First-principles data

SevenNet-l3i5 (machine-learned potential) run on rhombohedral ScLa3O6 (R3, no. 146) finished: G_VRH = 44.36 GPa, E_Hill = 117.3 GPa, stiffness matrix element C11 = 212.1 GPa, stiffness matrix element C12 = 114.9 GPa, stiffness matrix element C13 = 71.23 GPa, stiffness matrix element C33 = 118.6 GPa